| Compound | Space group | Method | Inverse screening length [Å⁻¹] |
|---|---|---|---|
| YZnAsO | P4/nmm | a fit to the RPA's screening (on r²SCAN's bands) | 1.32 |
| BiAuO₂ | Cmcm | a fit to the RPA's screening (on r²SCAN's bands) | 1.23 |
| Cu₂ZnIn₂S₅ | C222₁ | a fit to the RPA's screening (on r²SCAN's bands) | 1.25 |
| BaCdPF | P4/nmm | a fit to the RPA's screening (on r²SCAN's bands) | 1.25 |
| AgGaTeS | Cc | a fit to the RPA's screening (on r²SCAN's bands) | 1.21 |
| RbAg₃Te₂ | C2/m | a fit to the RPA's screening (on r²SCAN's bands) | 1.21 |
| AgGaTe2 | I-42d | a fit to the RPA's screening (on r²SCAN's bands) | 1.16 |
| C₅N₄ | R3c | a fit to the RPA's screening (on r²SCAN's bands) | 1.35 |